{"compound": "Hf0.5Zr0.5O2:Fe (6.25 cat%) in the monoclinic P21/c phase with compensating V_O on 1.56% of sites", "system": "unstressed, disorder represented by a single Hf15Zr15Fe2O63 quasirandom cell", "method": "r²SCAN+rVV10", "Fe effective coordination number": 5.4, "average length of bonds to Fe [angstrom]": 2.037, "Hf effective coordination number": 6.7, "average length of bonds to Hf [angstrom]": 2.125, "Zr effective coordination number": 6.6, "average length of bonds to Zr [angstrom]": 2.133}
{"compound": "Fe-doped Pbcn HfO2 (18.8 cat.% Fe) with compensating O vacancies on 4.69% of O sites", "system": "unstressed, disorder represented by a single Hf26Fe6O61 quasirandom cell", "method": "r²SCAN+rVV10", "Fe effective coordination number": 4.8, "average length of bonds to Fe [angstrom]": 1.958, "Hf effective coordination number": 5.7, "average length of bonds to Hf [angstrom]": 2.073, "O effective coordination number": 2.9, "average length of bonds to O [angstrom]": 2.051}